Task: estimate the rev-vdW-DF2 result for RuIr7 (Fm-3m, cubic).
Answer: density of electronic states g(E) within roughly 0.4 eV on either side of the Fermi level 0.963 states/eV per atom

Task: estimate the HSE06 result for a (110)-oriented film of TiNb (about 10 Å thick, with tantalum in place of the outermost niobium).
Answer: density of electronic states g(E) within roughly 0.2 eV on either side of the Fermi level 1.321 states/eV per atom

Q: What does HSE06 give for the point defect Zr_Ti in TiBi4 (C2/c, monoclinic) (site fraction 1/6)?
A: The density of electronic states g(E) within roughly 0.4 eV on either side of the Fermi level is 0.535 states/eV per atom.

Task: estimate the PBEsol result for Rb2ReCl6 (Fm-3m, cubic) (remark: not the ground state).
Answer: magnetization M 0.33 μB per atom

Task: estimate the vdW-DF-C09 result for La2AuSb4 (P-4m2, tetragonal).
Answer: density of electronic states g(E) within roughly 0.4 eV on either side of the Fermi level 0.450 states/eV per atom

Task: estimate the LDA result for TiAu8 (I4/mmm, tetragonal).
Answer: density of electronic states g(E) within roughly 0.4 eV on either side of the Fermi level 0.700 states/eV per atom

Q: What does HISS give for the (110) surface of TiVMoCo (F-43m) (6.3 Å film)?
A: The electron work function is 4.65 eV.

Q: What does PBEsol give for the neutral point defect La_i in La2Se3 (P2_1/m, monoclinic) (30-atom simulation cell, Se-rich chemical potentials)?
A: The E_form is 3.96 eV.

Q: What does PBEsol give for vacancy-ordered double perovskite Rb2SnCl6?
A: The ΔEf is -1.56 eV per atom.
In the lab, it shows a formation enthalpy of -1529 kJ/mol, or -1.761 eV/atom (single crystal, 298 K).

Q: What does r2SCAN+D3(BJ) give for Sb12P2Se14Te7 (P1) (close pair)?
A: The d_min(P–P) is 3.957 Å.

Task: estimate the OFR2 result for TiCu2Al (Fm-3m).
Answer: density of electronic states g(E) within roughly 0.4 eV on either side of the Fermi level 0.427 states/eV per atom

Task: estimate the r²SCAN result for BaCaTi2O6 (P4mm, tetragonal).
Answer: cell volume per atom 12.2 Å³ per atom

Task: estimate the r²SCAN result for the TaCu5 (101) surface (P4/mmm, tetragonal) (5.2 Å thick).
Answer: avg. NN distance rNN 2.492 Å, slab thickness between the outermost nuclei 4.421 Å and shortest interatomic distance 2.441 Å

Q: What does MVS give for the (11-20) surface of BaPt2In (R-3m) (9.3 Å film) (remark: doubtful)?
A: The density of electronic states g(E) within roughly 0.2 eV on either side of the Fermi level is 0.423 states/eV per atom.

Q: What does PBEsol give for the (001) surface of CsAuSe2S (C2/c) (10.6 Å film)?
A: The ionization energy is 4.90 eV.

Q: What does PBEsol+DMFT give for V8Ga2C3N3 (P-3m1, trigonal)?
A: The largest long-lived d-shell local moment in the paramagnetic state is 0.396 μB and the maximum instantaneous local moment of a d shell is 1.835 μB.

Q: What does r2SCAN+D3(BJ) give for Zr substituting for Sn in Sn2TiO4 (P42/mbc) (1 in 8)?
A: The ΔE_sub is -2.20 eV.

Q: What does HSE06 give for a (11-20)-oriented film of MgSc2Au4In (film thickness ~12 Å, {110}-oriented with respect to the parent cubic axes)?
A: The theoretical band gap is 0.00 eV.

Q: What does PBEsol give for CaMg5P4 (P-3m1, trigonal)?
A: The K0 is 62 GPa.

Q: What does r²SCAN give for Sc6S5 (C2/m, monoclinic)?
A: The density of electronic states g(E) within roughly 0.4 eV on either side of the Fermi level is 0.501 states/eV per atom.

Q: What does PET-MAD-S 1.6 (machine-learned potential) give for the neutral point defect Ga_Al in Sc2Ga5Al (Pbam, orthorhombic) (supercell size: 32 atoms, reference: pure elements)?
A: The E_form is -0.03 eV.

Q: What does HSE06 give for the Zn2Ge3O8 (100) surface (C2/m, monoclinic) (14.4 Å thick)?
A: The electron affinity (EA) is 2.94 eV.

Q: What does HSE06 give for the HfNiGe (110) surface (F-43m, cubic) (12.3 Å thick) (remark: doubtful: it includes the strain energy of another functional's geometry)?
A: The γ_surf is 2.42 J/m².

Task: estimate the r²SCAN result for the BaAu4As2 (100) surface (C2/m, monoclinic) (4.0 Å thick).
Answer: γ_surf 0.65 J/m²

Q: What does PBEsol give for Ta2NbIn2S6 (C2, monoclinic)?
A: The density of electronic states g(E) within roughly 0.4 eV on either side of the Fermi level is 0.263 states/eV per atom.

Q: What does PBEsol give for RaIrPtSe4O2 (C2, monoclinic)?
A: The density of electronic states g(E) within roughly 0.4 eV on either side of the Fermi level is 0.682 states/eV per atom.

Q: What does r²SCAN give for a (110) film of RuPtP (about 8 Å thick)?
A: The density of electronic states g(E) within roughly 0.2 eV on either side of the Fermi level is 0.487 states/eV per atom.

Task: estimate the r²SCAN result for the neutral point defect La_Ag in LaAgIn5 (P4/mmm, tetragonal) (simulation box of 28 atoms).
Answer: average outward relaxation of the first-neighbor shell around the defect 0.164 Å and maximum displacement of a host atom from its unrelaxed position 0.164 Å

Task: estimate the r²SCAN result for Ba2LaTaO6 (C2/m).
Answer: theoretical maximum bandgap in the neighbourhood of the Fermi energy 4.154 eV and theoretical HOMO-LUMO gap 4.154 eV

Task: estimate the HSE06 result for a neutral H interstitial in KInW2O8 (P-3m1) (36-atom cell).
Answer: theoretical maximum bandgap in the neighbourhood of the Fermi energy 3.768 eV, theoretical HOMO-LUMO gap 2.415 eV and total spin moment ms of the cell 1 μB

Q: What does HISS give for the point defect P_Te in PtTe (R-3m, rhombohedral) (site fraction 1/26)?
A: The density of electronic states g(E) within roughly 0.4 eV on either side of the Fermi level is 0.346 states/eV per atom.

Task: estimate the r²SCAN result for Mn2Rh4AlSi (P4/mmm, tetragonal).
Answer: magnetization M 1.15 μB per atom